Task: estimate the DFT-PBEsol result for PtNi<sub>3</sub>Ge<sub>4</sub> in Pm, monoclinic (+1.5% uniaxial strain along [010]).
Answer: DOS within ~0.2 eV of E<sub>F</sub> 0.317 states/eV per atom, ΔE vs. the undeformed cell 1.072 meV atom⁻¹ and tension-positive uniaxial stress 1.585 GPa

Q: What does rMS-RPBEl give for TiC in P63/mmc?
A: The DOS within ~0.2 eV of E<sub>F</sub> is 0.250 states/eV per atom and the mean Fermi velocity ⟨v<sub>F</sub>⟩ is 4.425 10⁵ m/s.

Q: What does rSCAN give for FeHf<sub>2</sub>Ga<sub>2</sub> in P4/mbm, tetragonal?
A: The DOS within ~0.2 eV of E<sub>F</sub> is 0.576 states/eV per atom, the spin polarisation in the vicinity of the Fermi level is -23.14 % and the largest single-site spin moment (m<sub>max</sub>) is 2.539 Bohr magnetons.

Task: estimate the DFT-PBEsol result for BaSrIrMg in R3m, rhombohedral (+1.2% biaxial strain in the (0001) plane).
Answer: DOS within ~0.2 eV of E<sub>F</sub> 0.768 states/eV per atom, ΔE vs. the undeformed cell 2.519 meV atom⁻¹ and mean in-plane normal stress in the tension-positive convention 0.946 GPa

Task: estimate the SG4 result for NiAgCu6 in Pmm2.
Answer: DOS within ~0.2 eV of E<sub>F</sub> 0.407 states/eV per atom

Q: What does rev-vdW-DF2 give for NbW2S4Se2 in P-3m1?
A: The DOS within ~0.2 eV of E<sub>F</sub> is 0.443 states/eV per atom.

Task: estimate the WC result for NiRu<sub>6</sub>Al in P4/mmm, tetragonal.
Answer: DOS within ~0.2 eV of E<sub>F</sub> 1.263 states/eV per atom

Q: What does DFT-r2SCAN give for Mn<sub>2</sub>IrRh<sub>2</sub>PtAl<sub>2</sub> in P-4m2, tetragonal?
A: The DOS within ~0.2 eV of E<sub>F</sub> is 0.161 states/eV per atom, the spin polarisation in the vicinity of the Fermi level is 51.62 %, the Voigt–Reuss–Hill shear modulus is 106.2 GPa, the aggregate Young's modulus Y (VRH) is 272.4 GPa, the c<sub>11</sub> is 363.9 GPa and the c<sub>12</sub> is 109.2 GPa.

Q: What does DFT-HSE06 give for Ta<sub>3</sub>NbW<sub>2</sub>Ag<sub>2</sub> in Pmm2, orthorhombic (at 3 GPa)?
A: The DOS within ~0.2 eV of E<sub>F</sub> is 0.683 states/eV per atom.

Q: What does optPBE-vdW give for CaMg<sub>2</sub>AgSi in I4mm, tetragonal?
A: The DOS within ~0.2 eV of E<sub>F</sub> is 0.422 states/eV per atom.

Q: What does DFT-r2SCAN give for NbMoInC in P-3m1, trigonal?
A: The DOS within ~0.2 eV of E<sub>F</sub> is 0.502 states/eV per atom, the Voigt–Reuss–Hill shear modulus is 94.22 GPa, the aggregate Young's modulus Y (VRH) is 238.9 GPa, the c<sub>11</sub> is 279.6 GPa, the c<sub>12</sub> is 87.50 GPa and the c<sub>13</sub> is 131.0 GPa.

Task: estimate the DFT-r2SCAN result for Sc<sub>2</sub>TiCu in P4/mmm, tetragonal.
Answer: DOS within ~0.2 eV of E<sub>F</sub> 1.137 states/eV per atom and mean Fermi velocity ⟨v<sub>F</sub>⟩ 2.427 10⁵ m/s

Task: estimate the DFT-PBEsol result for Ir<sub>3</sub>Si in I4/mcm, tetragonal (+1.5% biaxial strain in the (001) plane).
Answer: DOS within ~0.2 eV of E<sub>F</sub> 0.643 states/eV per atom, ΔE vs. the undeformed cell 9.306 meV atom⁻¹ and mean in-plane normal stress in the tension-positive convention 7.013 GPa

Task: estimate the rSCAN result for V<sub>2</sub>Ir<sub>3</sub>Zn in P4/mmm, tetragonal.
Answer: DOS within ~0.2 eV of E<sub>F</sub> 0.866 states/eV per atom

Q: What does AM05 give for CsRbIrCl<sub>4</sub>Br<sub>2</sub> in I-4m2, tetragonal (+3.6% biaxial strain in the (001) plane) (remark: doubtful: the average over energy may be far from the value at the Fermi level itself, and can even change the other way)?
A: The DOS within ~0.2 eV of E<sub>F</sub> is 0.858 states/eV per atom.

Q: What does HSE12 give for HfNi<sub>4</sub>S<sub>4</sub> in I-42m, tetragonal?
A: The DOS within ~0.2 eV of E<sub>F</sub> is 0.493 states/eV per atom.

Task: estimate the WC result for ZrVNbSb in I4/mmm.
Answer: DOS within ~0.2 eV of E<sub>F</sub> 0.863 states/eV per atom

Q: What does MS-PBEl give for KFe<sub>2</sub>S<sub>2</sub> in I4/mmm, tetragonal?
A: The DOS within ~0.2 eV of E<sub>F</sub> is 0.363 states/eV per atom.

Task: estimate the DFT-PBEsol result for Hf<sub>8</sub>W in I4/mmm, tetragonal.
Answer: DOS within ~0.2 eV of E<sub>F</sub> 1.526 states/eV per atom

Task: estimate the DFT-PBEsol result for In<sub>2</sub>Al<sub>3</sub>N<sub>3</sub>P<sub>2</sub> in R3m, rhombohedral (+3% uniaxial strain along [0001]).
Answer: DOS within ~0.2 eV of E<sub>F</sub> 0.180 states/eV per atom, ΔE vs. the undeformed cell 9.133 meV atom⁻¹ and tension-positive uniaxial stress 5.590 GPa

Task: estimate the AM05 result for Ru2MoNiAl4 in P4mm.
Answer: DOS within ~0.2 eV of E<sub>F</sub> 0.689 states/eV per atom

Task: estimate the DFT-PBEsol result for AgAuSn in F-43m, cubic.
Answer: DOS within ~0.2 eV of E<sub>F</sub> 0.369 states/eV per atom, mean Fermi velocity ⟨v<sub>F</sub>⟩ 11.13 10⁵ m/s, Voigt–Reuss–Hill shear modulus 7.14 GPa, aggregate Young's modulus Y (VRH) 20.86 GPa, c<sub>11</sub> 95.49 GPa and c<sub>12</sub> 87.10 GPa

Task: estimate the DFT (LDA) result for TiNbRu2Co2 in Imm2.
Answer: DOS within ~0.2 eV of E<sub>F</sub> 1.238 states/eV per atom

Task: estimate the r2SCAN+D3(BJ)-ATM+SOC result for Ba<sub>3</sub>ZnAlSn<sub>2</sub> in Imm2, orthorhombic.
Answer: DOS within ~0.2 eV of E<sub>F</sub> 0.537 states/eV per atom

Task: estimate the DFT-PBEsol result for FePdB<sub>2</sub> in Imma, orthorhombic.
Answer: DOS within ~0.2 eV of E<sub>F</sub> 0.502 states/eV per atom, spin polarisation in the vicinity of the Fermi level -48.05 % and largest single-site spin moment (m<sub>max</sub>) 0.868 Bohr magnetons

Task: estimate the DFT-r2SCAN result for ScBiFe<sub>2</sub>O<sub>6</sub> in R3, rhombohedral (no spin).
Answer: DOS within ~0.2 eV of E<sub>F</sub> 0.772 states/eV per atom and energy difference E − E(FM start) 1193 meV per Fe atom

Task: estimate the vdW-DF3-opt1 result for SrAuSn<sub>2</sub> in Cmcm, orthorhombic.
Answer: DOS within ~0.2 eV of E<sub>F</sub> 0.364 states/eV per atom

Task: estimate the DFT-PBEsol result for RhPt<sub>5</sub>Cu<sub>4</sub> in P4/mmm, tetragonal.
Answer: DOS within ~0.2 eV of E<sub>F</sub> 1.158 states/eV per atom

Q: What does DFT-PBEsol give for Au<sub>2</sub>SiSTe<sub>2</sub> in I4mm, tetragonal (remark: doubtful)?
A: The DOS within ~0.2 eV of E<sub>F</sub> is 0.448 states/eV per atom.

Q: What does DFT (LDA) give for Hf6PtAl2 in P-62m (+1.6% uniaxial strain along [1-100])?
A: The DOS within ~0.2 eV of E<sub>F</sub> is 0.904 states/eV per atom.

As measured, Ni (fcc, Fm-3m) has an ordered moment of 0.6 μB (for Ni, 0 K, neutron diffraction).
Task: estimate the rev-vdW-DF2 result for hexagonal close-packed nickel.
Answer: DOS within ~0.2 eV of E<sub>F</sub> 2.051 states/eV per atom, mean Fermi velocity ⟨v<sub>F</sub>⟩ 2.082 10⁵ m/s, spin polarisation in the vicinity of the Fermi level -83.29 % and largest single-site spin moment (m<sub>max</sub>) 0.618 Bohr magnetons

Q: What does GAM give for NiVO3 in R-3 (remark: doubtful)?
A: The DOS within ~0.2 eV of E<sub>F</sub> is 0.478 states/eV per atom, the spin polarisation in the vicinity of the Fermi level is -100 % and the largest single-site spin moment (m<sub>max</sub>) is 1.337 Bohr magnetons.